Calculated properties

| Formula | Symmetry | Case | Functional | Remark | Result |
|---|---|---|---|---|---|
| Ga₅AlN₂As₄ | Cm | Bi_As defect (site 4 of 4), 1/12 substitution | r2SCAN+D3(BJ)-ATM | - | density of states within about 0.4 eV of the Fermi energy 0.034 states/eV per atom |
| NiFe | R3m | Pt substituting for Ni (site 3 of 4), 25% Pt | PBEsol | - | density of states within about 0.4 eV of the Fermi energy 1.089 states/eV per atom; spin polarisation in the vicinity of the Fermi level -45.26 %; total spin magnetic moment of the cell 12.6 μ_B; maximum atom-resolved spin moment 2.703 μ_B |
| intermetallic TiNb₆Ga | Amm2 | - | HSE06 | - | density of states within about 0.4 eV of the Fermi energy 0.850 states/eV per atom |
| NbSn₂Te₂S₂Se₂ | Cm | - | rVV10 | - | density of states within about 0.4 eV of the Fermi energy 0.399 states/eV per atom; excess enthalpy over a mechanical mixture of C2/m NbSn₂S₄Se₂ and C2/m NbSn₂Te₄Se₂ -8.508 meV per atom |
| Hf₃Sn₂Se₅Te₅ | P1 | - | HSE06+D3(BJ) | - | density of states within about 0.4 eV of the Fermi energy 0.102 states/eV per atom |
| manganese iron lead silicide (Mn₄Fe₂PbSi) | P-4m2 | - | PBEsol | doubtful | density of states within about 0.4 eV of the Fermi energy 0.863 states/eV per atom; spin polarisation in the vicinity of the Fermi level 47.41 %; maximum atom-resolved spin moment 2.851 μ_B |
| silver bismuth antimonide (Ag₄BiSb) | F-43m | Ge_Bi defect, 1/4 substitution | LDA | - | density of states within about 0.4 eV of the Fermi energy 0.399 states/eV per atom |
| intermetallic Pt₃Cu₄ | R3 | neutral V_Cu defect (site 1 of 2), calculated in a cell of 28 atoms | HSEsol | - | density of states within about 0.4 eV of the Fermi energy 0.473 states/eV per atom |
| strontium gold indium germanide (SrAuIn₂Ge) | I4mm | Hf_Sr defect, 1/5 substitution | LDA | - | density of states within about 0.4 eV of the Fermi energy 0.375 states/eV per atom |
| Mo3B4 | Immm | - | LAK | - | density of states within about 0.4 eV of the Fermi energy 0.387 states/eV per atom |
| vanadium selenide (V₅Se₄) | I4/m | Au_V defect (12-fold site), 1/15 substitution | r2SCAN | - | density of states within about 0.4 eV of the Fermi energy 0.777 states/eV per atom |
| TaW₃S₆Se₂ | Pmm2 | - | rev-vdW-DF2 | - | density of states within about 0.4 eV of the Fermi energy 0.247 states/eV per atom |
| Ni₄TeSSe₆ | Cm | - | r2SCAN+D3(BJ) | - | density of states within about 0.4 eV of the Fermi energy 0.459 states/eV per atom; excess enthalpy over a mechanical mixture of C2/m Ni₂TeSe₃ and C2/m Ni₂SSe₃ 8.342 meV per atom |
| MoSi2-type Ti₂Pd | I4/mmm | Mo_Ti defect, 1/18 substitution | SCAN+rVV10 | - | density of states within about 0.4 eV of the Fermi energy 0.756 states/eV per atom |
| intermetallic Ta₂Pt₉Al | P4/mmm | neutral V_Pt defect (site 2 of 4), calculated in a cell of 24 atoms | r2SCAN | - | density of states within about 0.4 eV of the Fermi energy 0.483 states/eV per atom |
| palladium tin selenide (Pd₂SnSe₃) | P-3m1 | - | OFR2 | - | density of states within about 0.4 eV of the Fermi energy 0.504 states/eV per atom |